First-principles data

ωB97M-V without VV10//ωB97X-D3(BJ) gives gaseous Nb(SiMe3)Cl4 (name: tetrachloro(trimethylsilyl)niobium) a permanent electric dipole moment of 2.24 D. ωB97X-D3(BJ) predicts that gaseous RuH(CH3)Cl2(CO)2 (remark: a species has a lower, rearranged form) has a magnitude of the dipole moment of 5.76 D.